DFT results

At the TM level, CrPt4Ni3 [I4/mmm] (uniaxially strained by -2.4% along [001]) shows a net magnetization of 0.56 μB per atom.
At the GGA-PBEsol level, CsClF2 [R-3m] (remark: doubtful) shows a directionally averaged hole effective mass (harmonic mean) of 3.966 m_e.
According to r²SCAN, indium(I) selenide [P63/mmc] (at 4 gigapascals) has a DOS within ~0.2 eV of EF of 0.393 states/eV per atom and a H − H(Pnnm) of -52.84 meV/atom.
At the HSEsol level, Na2LaReN4 [I-4] shows a calculated minimum direct band gap of 2.822 eV.
According to GGA-PBEsol, FeCoNi3 [Cmcm] has a cell volume per atom of 10.6 A^3/atom.
At the HSE level, Mg3Pd4Al [I4/mmm] shows a DOS within ~0.2 eV of EF of 0.328 states/eV per atom.
At the r²SCAN-L level, CrZn3Se4 [P-43m] (ferromagnetic (001) planes stacked antiferromagnetically) shows a net magnetization of 0.00 μB per atom.
At the HSE level, Zr3Cr2C2N3 [I4mm] shows a highest spin moment of any atom of 3.054 μB.
At the HSE level, Y5As [R-3m] shows a cell volume per atom of 32.2 A^3/atom.
At the MACE-MPA-0 (machine-learned potential) level, CrRu2Pt6 [C2/m] (remark: not the ground state) shows a lowest zone-center optical phonon frequency (negative if imaginary) of 55.90 cm^-1.
According to r²SCAN+D3(BJ), tin(IV) selenide [P63/mmc] has a DOS within ~0.2 eV of EF of 0.368 states/eV per atom and a relative energy vs. the P21/c polymorph of 185.7 meV/atom.
According to GGA-PBEsol, Fe2CoB2 [P4/mbm] has a lowest zone-center optical phonon frequency (negative if imaginary) of 140.1 cm^-1.